Simulation summary

formula & space group & case & theory & lattice strain perpendicular to the (0001) planes [%] \\
\hline
SnSb$_2$Te$_4$ & R-3m & biaxially strained by -2.4% in the (0001) plane & r2SCAN+rVV10 & 2.637 \\